formula & symmetry & case & method & result \\
\hline
GeSi2O6 & C2 & -0.8% isotropic strain within the (100) plane & PBEsol & longest distance from Ge to its first shell of neighbours 1.742 Å; strain normal to the (100) plane 0.472 % \\
GeSiO4 & P21/c & +1% uniaxial strain along [010] & PBEsol & longest distance from Ge to its first shell of neighbours 1.902 Å; mean transverse strain -0.302 % \\